Computed values

Al(Me-amd)(C2H5)2 adsorbed on Al/Rh-terminated RhAl(110), Me-amd: N,N'-dimethylacetamidinate
functional: detailed balance with unit sticking on optB88-vdW//rev-vdW-DF2
remark: the same calculation in rev-vdW-DF2 missed its lab check on binding energies
log10 of the desorption rate constant in s⁻¹ (200 °C): 1.8

corundum (Al2O3), Ga–vacancy complex (Ga(Al)–V(O)), most stable geometry for each charge state
functional: r2SCAN meta-GGA
remark: not checked against measurements
transition level above valence band (0/-1): 6.33 eV
pressure coefficient of the transition level's height above the valence band (0/-1): 30 meV/GPa
pressure coefficient of the transition level's depth below the conduction band (0/-1): 20 meV/GPa

wurtzite AlN, Ag substituting for Al, charge 0, spin 1, about C1 symmetry, nucleus: Ag with 4 N at 2.12 to 2.17 Å, part of the defect, 2.17 Å from the atom with the most spin
functional: DD-PBE0 on HSE06 geometries
remark: transition-metal guests' couplings missed their lab check; the orbital term is left out, and may be large
axial ¹⁰⁷Ag hyperfine coupling b (A∥ = a + 2b): 6.63 MHz

La-doped HfO2/SiO2 on Si(001), Si dangling bond (backed by two Si and one O) with B in place of the Si (charge 0; 1.0 Å into the Si from the Si/SiO2 interface at the channel's lower face; nearest its centre are B at 0.0 Å, O at 1.4 Å and Si at 2.1 Å) in a stack
functional: PBEsol on HSE06 geometries
remark: atoms' shifts narrowly missed their lab check; one small model of the interface
initial-state O 1s binding-energy shift caused by the defect (one atom 4.2 Å from the defect's centre): 0.01 eV

otherwise H-covered Si(110), band of the antisymmetric Ge-H stretch of GeH3 bonded to Si (one mode per cell) at the reacting site after the step Ge2H6(g) → GeH3* + GeH3* (at two bonded surface atoms (bare Si and bare Ge)), 1.3 nm² cell
functional: rev-vdW-DF2
remark: not checked against measurements; the product may have lower forms
infrared intensity (per cell, field normal to the surface): 0.5 km/mol

amorphous InZnO_x (In/Zn = 1/1), O atom (bonded to 1 In and 3 Zn; 3.94 Å from the defect) at an O vacancy holding two H (charge +2; as one H on metal and a hydroxyl; the missing O was bonded to 2 In and 2 Zn; nearest metals Zn at 1.9 Å, In at 2.1 Å, Zn at 2.6 Å, In at 3.0 Å and In at 3.6 Å)
functional: r2SCAN meta-GGA
remark: not checked against measurements; a learned potential made the glass; without the cell's charged background, about 0.2 eV higher per unit of positive charge; with the core hole its sign may differ
initial-state O 1s binding-energy shift (relative to its element's mean in the defect-free film): 0.04 eV
initial-state O 1s binding-energy shift (relative to the same atom without the defect): -0.02 eV

4H-SiC (P6_3mc), Mg–Si complex (Mg(Si)–Si(C)), 4H polytype, charge +3, spin 1/2, on the quasi-cubic site of C and the quasi-cubic site of Si, about Cs symmetry, nucleus: Si with 4 C at 1.86 to 1.89 Å, 2.86 Å from the atom with the most spin, mean of 3 alike
functional: PBEsol on HSE06 geometries
remark: the isotropic part lacks core polarization
isotropic ²⁹Si hyperfine coupling a: -20.9 MHz
axial ²⁹Si hyperfine coupling b (A∥ = a + 2b): -1.80 MHz

gaseous ZnMe2(PH3), name: dimethyl(phosphine)zinc
functional: G0W0@ωB97X-D3(BJ)//ωB97X-D3(BJ)
binding energy of occupied level 1 (counted from the highest, with levels of like energy grouped): 9.1 eV

C-on-Si substitution near the SiO2/4H-SiC interface in polar-face model 3, 3.8 Å into the 4H-SiC from interface 2, the C face, (000-1), of 4H-SiC against SiO2, at a site bonded to 4 C, Fermi level at the VBM of 4H-SiC, against graphite and Si
functional: HISS
remark: one site in one model; not checked against measurements
formation energy (charge 0): 4.29 eV

monoclinic HfO2, Ti–H complex (Ti(Hf)–H(i)), μ_tot(q = -2) = 1 μB, μ_tot(q = -3) = 2 μB
functional: HISS + one-dimensional multiphonon theory with HSE06 coupling
remark: the pair isn't bound at some charges; such values missed their lab check badly, and real capture can be far faster
direct multiphonon capture cross-section at 300 K (electron capture at charge -2): 1.4e-19 cm²

amorphous SiOₓ with x = 1.75 (modelled as Si40O70), one He atom, at one cell's bottleneck, in a ring of 8 Si and 8 O atoms, centred 2.39 Å from the nearest atom of the undisturbed glass, closest contact He to O 2.48 Å
functional: PBE0-D3(BJ) on r2SCAN+rVV10 geometries
remark: not checked against measurements; the glass is a bond-switching model
barrier to permeation (highest point of the easiest path through the glass, relative to the free gas): 0.05 eV
barrier to diffusion (highest point of the easiest path through the glass, relative to the lowest site): 0.11 eV

gaseous SnMeI2, name: diiodo(methyl)tin
functional: G0W0@ωB97X-D3(BJ)//ωB97X-D3(BJ)
remark: not checked against measurements
binding energy of occupied level 13 (counted from the highest, with levels of like energy grouped): 15.5 eV
binding energy of occupied level 14 (counted from the highest, with levels of like energy grouped): 20.8 eV
binding energy of occupied level 15 (counted from the highest, with levels of like energy grouped): 21.4 eV
binding energy of occupied level 16 (counted from the highest, with levels of like energy grouped): 22.6 eV

bare W(110) slab, C atom (bonded to 3 F and C) of intact adsorbed CF3COOH, areal coverage of 0.88 per square nanometer
functional: PBEsol ΔSCF on r2SCAN+rVV10 geometries
remark: its lab check passed, but had no case like this
core-level C 1s binding energy (from the Fermi level, calibrated to one measured line): 291.52 eV

(3OH + H2O)/GaN(0001) with one adsorbate on each top-layer Ga, C atom (in C5HF6O2, which has no bond to the surface; bonded to O and 2 C; one of 2 alike) of reacted hexafluoroacetylacetone (enol) (split into C5HF6O2 (with no bond to the surface) and H (on O)), areal coverage of 0.95 per square nanometer
functional: HSE06 ΔSCF on r2SCAN+rVV10 geometries
remark: not checked against measurements; the slab has an unscreened polarization field; the surface is metastable, as it has a lower form; other products may be lower; less sure, as electrons probably drifted into a level that the hole pulls down
core-level C 1s binding-energy shift (relative to C bonded to O and 2 C in gaseous Hhfac, a mean over 2 such atoms): -2.17 eV

NiSi2 (Fm-3m), Si diffusion via vacancies, native-atom diffusion, not impurity diffusion
functional: optB86b-vdW on r2SCAN geometries
remark: not checked against measurements; an upper bound; activation energies built on it missed their lab check
migration barrier (in all three dimensions): 1.17 eV

a-Si:H with 10 at.% H (H12Si108 model), reaction Si-Si + H2S → Si-SH + H-Si of one molecule with one Si-Si bond, at one 2.36 Å bond picked as typical, with the attacked Si bonded to 4 Si, and the leaving Si to 4 Si at angles of 88°, 102° and 111° to the bond, in the product
functional: r2SCAN+rVV10
remark: a learned potential made the glass; other bonds change too
Bader charge of the attacked Si: 0.22 e
Bader charge of the leaving Si: 0.45 e
Bader charge of the molecule's S: -0.58 e
Bader charge of the transferred H: -0.64 e

surplus Co atom in BPSG with three B and two P atoms per 14 Si atoms, charge state +2, EF at midgap, averaged over the lowest-energy site of each cell
functional: DD-PBE0 on r2SCAN geometries
remark: not checked against measurements; the glass is a bond-switching model
solution energy (against a free Co atom): -2.96 eV

Aurivillius-phase SrBi2Ta2O9 (Cmc21), Mo on Ta's site
functional: r2SCAN meta-GGA
distance from the Mo atom to its nearest neighbour, O (charge 0): 1.77 Å
displacement of the Mo atom from the lattice site (charge 0): 0.02 Å
distance from the Mo atom to its nearest neighbour, O (charge -1): 1.78 Å
displacement of the Mo atom from the lattice site (charge -1): 0.01 Å

amorphous mixed oxide of indium, gallium and zinc in the atomic proportions 4:1:1, O atom (bonded to 4 In; 3.69 Å from the defect) at an O vacancy (charge +2; the missing O was bonded to 2 In and 1 Ga; nearest metals In at 2.0 Å, Ga at 2.1 Å, In at 2.7 Å, Zn at 3.1 Å and Ga at 3.1 Å)
functional: r2SCAN meta-GGA
remark: not checked against measurements; a learned potential made the glass; without the cell's charged background, about 0.2 eV higher per unit of positive charge; with the core hole its sign may differ
initial-state O 1s binding-energy shift (relative to its element's mean in the defect-free film): -0.03 eV
initial-state O 1s binding-energy shift (relative to the same atom without the defect): -0.07 eV

amorphous InGaO_x (In/Ga = 1/5), Ga atom (neighbours O at 1.89, 1.90, 1.94, 2.03, 2.14 and 2.35 Å; nearest metal Ga at 2.84 Å; 2.49 Å from the defect) at interstitial H (charge +1; as a hydroxyl; nearest metals Ga at 2.3 Å, Ga at 2.5 Å, Ga at 2.5 Å, Ga at 2.7 Å and Ga at 3.2 Å)
functional: r2SCAN ΔSCF
remark: not checked against measurements; a learned potential made the glass; without the cell's charged background, about 0.2 eV higher per unit of positive charge
core-level Ga 2p binding-energy shift (relative to its element's mean in the defect-free film): 0.25 eV

Cl_O defect in a-In-Ga-Zn-O with a cation ratio of In:Ga:Zn = 1:4:1
functional: HISS
remark: a learned potential made the glass; not checked against measurements; the sites that gave a value needn't be typical
standard deviation over sites of the reaction energy of filling the O vacancy (from ½Cl2, charge 0 when empty and +1 when filled, Fermi level at the conduction band minimum): 0.62 eV
standard deviation over sites of the reaction energy of filling the O vacancy (from ½Cl2, charge +2 when empty and +1 when filled, Fermi level at the conduction band minimum): 0.67 eV

reaction Ni(Me-amd)2* → Ni(Me-amd)* + Me-amd* on Ni(111), Me-amd: N,N'-dimethylacetamidinate
functional: rev-vdW-DF2
remark: this method missed its lab check; the barrier may be too low, as DFT didn't follow the whole path
activation barrier from the adsorbed reactant: 0.94 eV
energy of the transition state relative to the gas-phase reactant: -2.42 eV

monoclinic Ga2O3, F–Li complex (F(O)–Li(Ga)), charge 0, spin 1/2, on the Ga site with 4 O at a mean 1.84 Å and the O site with 3 Ga at a mean 1.91 Å, about C1 symmetry, nucleus: Ga with 6 O at 1.92 to 2.08 Å, 2.02 Å from the atom with the most spin
functional: HSE06 hybrid DFT
remark: the isotropic part lacks core polarization
principal ⁶⁹Ga hyperfine value (smallest in size): -54.4 MHz
principal ⁶⁹Ga hyperfine value (middle in size): -55.1 MHz
principal ⁶⁹Ga hyperfine value (largest in size): -56.0 MHz

fully H-covered Ge(111) surface (one terminal H per first-layer Ge), band of the torsion of CH3 bonded to N (mixed with the skeletal bend at Hf bonded to Ge and three N; Hf-N stretch of N bonded to two C and Hf; 5 modes per cell) at the reacting site after the step Ge-H* + Hf(NMe2)4 → Ge-Hf(NMe2)3* + HNMe2, lateral cell size 1.2 nm²
functional: rev-vdW-DF2
remark: not checked against measurements; the product may have lower forms
infrared intensity (per cell, field normal to the surface): 9.5 km/mol